Calculated properties

crystal, space group, method, result
aluminium thiophosphate, "I222, No. 23", r²SCAN and r²SCAN+rVV10, ε∞ 4.00; ε_ion 1.19; refraction index 2.00; birefringence δ 0.316; reflectance R (hν < Eg) 0.111; clamped-ion polarisability 17.5 Å³ per formula unit
MgCd2S3, Cmc21, DFT-r2SCAN, Fröhlich α (electrons) 0.752; polaron binding energy for electrons 30 meV; electron polaron effective mass 0.25 m₀; Frohlich coupling strength for holes 1.80; hole polaron binding energy 72 meV; polaron-renormalised hole mass 2.1 m₀
chalcopyrite copper aluminium disulphide, -, DFT-r2SCAN, Cu-projected mean phonon frequency 114 cm-1; Al-projected mean phonon frequency 328 cm-1; S-projected mean phonon frequency 284 cm-1
alpha-BaZr(PO4)2, -, DFT-r2SCAN, formation energy from the elements -3.08 eV atom⁻¹